DFT results

formula & case & theory & remark & initial-state In 1s binding-energy shift (relative to its element's mean in the defect-free film) [eV] & initial-state In 1s binding-energy shift (relative to the same atom without the defect) [eV] \\
\hline
amorphous InGaZnO4 of low density (5.24 g/cm³) & In atom (bonded to 4 O and 1 H; to 6 O without the defect; 2.21 Å from the defect) at an O vacancy holding two H (charge +2; as one H on metal and a hydroxyl; the missing O was bonded to 2 In and 2 Zn; nearest metals Zn at 1.9 Å, Zn at 2.0 Å, In at 2.3 Å, In at 2.7 Å and Ga at 3.5 Å) & DFT (r2SCAN) & not checked against measurements; a learned potential made the glass; without the cell's charged background, about 0.2 eV higher per unit of positive charge; with the core hole its sign may differ & 0.42 & 0.31 \\